formula & symmetry & system & theory & remark & result \\
\hline
nickel monoaluminide (NiAl) & Pm$\bar{3}$m & surface step with line direction [1$\bar{1}$1] on the (110) plane, non-reconstructed, one atomic layer in height & PBEsol & the same calculation in r2SCAN+rVV10 missed its lab check & step energy anisotropy β(this step)/β(step ∥ [001]) 1.37; line energy of an isolated step (extrapolated from terraces 5.8 to 12.9 Å wide) 136.5 meV/Å \\
Rh & Fm-3m & A step (close-packed, with a square microfacet) on the (111) surface, unreconstructed, one layer high & LDA on rescaled PBEsol geometries & the same calculation in r2SCAN+rVV10 missed its lab check & step energy ratio β/β_B (per unit length, B = close-packed step with a triangular microfacet) 1.08; line energy of an isolated step (extrapolated from terraces 6.2 to 13.1 Å wide) 221.5 meV/Å \\
tantalum metal (Ta) & Im$\bar{3}$m & surface step with line direction [1$\bar{1}$1] on the (110) plane, non-reconstructed, one atomic layer in height & PBEsol & the same calculation in r2SCAN+rVV10 missed its lab check & step energy anisotropy β(this step)/β(step ∥ [001]) 1.25; line energy of an isolated step (extrapolated from terraces 6.7 to 14.7 Å wide) 178.5 meV/Å \\